Calculated properties

crystal & space group & method & result \\
\hline
RbBiCrI6 & No. 5 & r2SCAN+U+rVV10 & electron mass parallel to the b-axis 5.8 m₀; effective mass m_n* for electrons 17° away from [101] 7.3 m₀; effective mass m_n* for electrons 16° away from [10−1] 23 m₀ \\
CaY2Mg & P4mm & DFT-r2SCAN & magnetization 0.11 T; P(E_F) -23 % \\
Mg2Pd2Zn & Immm & DFT-r2SCAN & 400–700 nm absorption cross section per volume of a sphere in water in the small-particle limit 24 μm²/μm³; 700–1350 nm absorption cross section per volume of a sphere in water in the small-particle limit 5.3 μm²/μm³ \\
SiSe2F5 & No. 12 & r2SCAN+rVV10 & C46 14.3 GPa \\